Computed values

At the r2SCAN + SOC level, TiRuF6 (R-3) shows a valence-band ΔSO of 0.21 eV, a spin splitting ΔEVB of 0.00 meV, a valence-band spin-splitting coefficient α of 0.00 eV Å, a conduction-band spin splitting of 0.00 meV and a SOC-induced spin-splitting parameter α (conduction band) of 0.00 eV Å.
According to r2SCAN + SOC, chalcopyrite MgSnP2 has a valence-band ΔSO of 0.072 eV, a spin splitting ΔEVB of 0.00 meV and a conduction-band spin splitting of 0.00 meV.
According to r2SCAN + SOC, BaThSb2 (R-3m) has a valence-band ΔSO of 0.56 eV, a spin splitting ΔEVB of 0.00 meV, a valence-band spin-splitting coefficient α of 0.00 eV Å, a conduction-band spin splitting of 0.00 meV and a SOC-induced spin-splitting parameter α (conduction band) of 0.00 eV Å.
At the r2SCAN + SOC level, CuZn2AlTe4 (I-42m) shows a valence-band ΔSO of 0.58 eV, a spin splitting ΔEVB of 1 meV, a valence-band spin-splitting coefficient α of 0.10 eV Å and a conduction-band spin splitting of 0.00 meV.